Calculated properties

Q: What does r²SCAN + SOC give for triclinic C<sub>14</sub>H<sub>11</sub>NO<sub>2</sub> (P-1)?
A: The magnitude of the valence-band spin splitting is 0.00 meV, the k-linear spin-splitting coefficient of the valence band is 0.00 eV Å, the CB spin splitting is 0.00 meV and the k-linear conduction-band spin-splitting coefficient is 0.00 eV Å.

Task: estimate the r²SCAN + SOC result for orthorhombic Na<sub>4</sub>SnTe<sub>4</sub> (P2<sub>1</sub>2<sub>1</sub>2<sub>1</sub>).
Answer: magnitude of the valence-band spin splitting 24 meV, k-linear spin-splitting coefficient of the valence band 0.19 eV Å, CB spin splitting 11 meV and k-linear conduction-band spin-splitting coefficient 0.18 eV Å

Q: What does r²SCAN + SOC give for orthorhombic silver indium sulfide?
A: The magnitude of the valence-band spin splitting is 2 meV, the k-linear spin-splitting coefficient of the valence band is 0.07 eV Å and the CB spin splitting is 0.00 meV.

Task: estimate the r²SCAN + SOC result for Ca2B6O11 (P21/c).
Answer: magnitude of the valence-band spin splitting 0.00 meV, k-linear spin-splitting coefficient of the valence band 0.00 eV Å, CB spin splitting 0.00 meV and k-linear conduction-band spin-splitting coefficient 0.00 eV Å

Q: What does r²SCAN + SOC give for monoclinic C<sub>29</sub>H<sub>20</sub>CoN<sub>2</sub>O<sub>3</sub>P (C2)?
A: The magnitude of the valence-band spin splitting is 2 meV and the CB spin splitting is 0.00 meV.

Task: estimate the r²SCAN + SOC result for triclinic C<sub>17</sub>H<sub>18</sub>ClNO (P-1).
Answer: magnitude of the valence-band spin splitting 0.00 meV, k-linear spin-splitting coefficient of the valence band 0.00 eV Å, CB spin splitting 0.00 meV and k-linear conduction-band spin-splitting coefficient 0.00 eV Å

Q: What does r²SCAN + SOC give for monoclinic Tl<sub>2</sub>BaThSe<sub>4</sub> (P2/m)?
A: The magnitude of the valence-band spin splitting is 0.00 meV, the k-linear spin-splitting coefficient of the valence band is 0.00 eV Å, the CB spin splitting is 0.00 meV and the k-linear conduction-band spin-splitting coefficient is 0.00 eV Å.

Task: estimate the r²SCAN + SOC result for monoclinic Rb<sub>2</sub>Al<sub>2</sub>O(BO<sub>3</sub>)<sub>2</sub> (P2<sub>1</sub>/c).
Answer: magnitude of the valence-band spin splitting 0.00 meV, k-linear spin-splitting coefficient of the valence band 0.00 eV Å, CB spin splitting 0.00 meV and k-linear conduction-band spin-splitting coefficient 0.00 eV Å

Task: estimate the r²SCAN + SOC result for monoclinic BePH (C2/m).
Answer: magnitude of the valence-band spin splitting 0.00 meV, k-linear spin-splitting coefficient of the valence band 0.00 eV Å, CB spin splitting 0.00 meV and k-linear conduction-band spin-splitting coefficient 0.00 eV Å

Q: What does r²SCAN + SOC give for monoclinic KCu<sub>2</sub>IBr<sub>2</sub> (P2<sub>1</sub>/m)?
A: The magnitude of the valence-band spin splitting is 0.00 meV, the k-linear spin-splitting coefficient of the valence band is 0.00 eV Å, the CB spin splitting is 0.00 meV and the k-linear conduction-band spin-splitting coefficient is 0.00 eV Å.

Task: estimate the r²SCAN + SOC result for monoclinic CdC<sub>6</sub>O<sub>4</sub>Cl<sub>2</sub>·3H<sub>2</sub>O (C2/c).
Answer: magnitude of the valence-band spin splitting 0.00 meV, k-linear spin-splitting coefficient of the valence band 0.00 eV Å, CB spin splitting 0.00 meV and k-linear conduction-band spin-splitting coefficient 0.00 eV Å

Q: What does r²SCAN + SOC give for LiCuSnS3 (P21/m)?
A: The magnitude of the valence-band spin splitting is 0.00 meV, the k-linear spin-splitting coefficient of the valence band is 0.00 eV Å, the CB spin splitting is 0.00 meV and the k-linear conduction-band spin-splitting coefficient is 0.00 eV Å.

Q: What does r²SCAN + SOC give for monoclinic YAg<sub>2</sub>BiS<sub>4</sub> (P2/m)?
A: The magnitude of the valence-band spin splitting is 0.00 meV, the k-linear spin-splitting coefficient of the valence band is 0.00 eV Å, the CB spin splitting is 0.00 meV and the k-linear conduction-band spin-splitting coefficient is 0.00 eV Å.

Q: What does r²SCAN + SOC give for monoclinic TiSn<sub>2</sub>Se<sub>6</sub> (C2/m)?
A: The magnitude of the valence-band spin splitting is 0.00 meV, the k-linear spin-splitting coefficient of the valence band is 0.00 eV Å, the CB spin splitting is 0.00 meV and the k-linear conduction-band spin-splitting coefficient is 0.00 eV Å.

Task: estimate the r²SCAN + SOC result for Li7N2Cl (R-3m).
Answer: magnitude of the valence-band spin splitting 0.00 meV, k-linear spin-splitting coefficient of the valence band 0.00 eV Å, CB spin splitting 0.00 meV and k-linear conduction-band spin-splitting coefficient 0.00 eV Å

Task: estimate the r²SCAN + SOC result for rhombohedral Li<sub>3</sub>Ag<sub>3</sub>ZnF<sub>8</sub> (R-3m).
Answer: magnitude of the valence-band spin splitting 0.00 meV, k-linear spin-splitting coefficient of the valence band 0.00 eV Å, CB spin splitting 0.00 meV and k-linear conduction-band spin-splitting coefficient 0.00 eV Å